First-principles data

Crystal, Case, Method, Remark, Result
AlN (aluminium nitride), "silver on the aluminum site (Ag_Al), charge -1, spin 1/2, about C3v symmetry, nucleus: N with 3 Al at 1.81 to 1.84 Å and 1 Ag at 2.18 Å, 3.49 Å from the atom with the most spin, mean of 3 alike", r2SCAN on HSE06 geometries, in a test radical the isotropic part was over 25% off the all-electron value, a_iso(¹⁴N) 4.39 MHz; nitrogen-14 anisotropic hyperfine parameter (A∥ − a)/2 3.70 MHz
c-boron nitride, "zinc dopant on a boron site, charge 0, spin 1/2, about C3v symmetry, nucleus: N with 3 B at 1.53 Å and 1 Zn at 1.86 Å, with the most spin", DD-PBE0 on HSE06 geometries, -, a_iso(¹⁴N) 16.5 MHz; nitrogen-14 anisotropic hyperfine parameter (A∥ − a)/2 22.5 MHz; ¹⁴N nuclear quadrupole coupling constant 1.98 MHz; spin-up minus spin-down electron count in the atom's Voronoi cell 0.387 electrons